Calculated properties

crystal	system	method	remark	q_Bader(Ti) with the core hole (hole charge included) [e]
hydroxylated anatase TiO2(001), with 4.7 terminal OH per nm²	surface Ti atom (bonded to 5 O, and to N of the adsorbate; 1.5 Å below the adsorbate-free surface's top heavy atom; one of 2 alike) beside the adsorbed product of the step O-H* + Zr(NMe2)4 → O-Zr(NMe2)3* + HNMe2, coverage 0.78 per nm²	r²SCAN on r²SCAN+rVV10 geometries	the real surface's full reconstruction is left out; the product may have lower forms; less sure, as electrons probably drifted into a level that the hole pulls down	2.07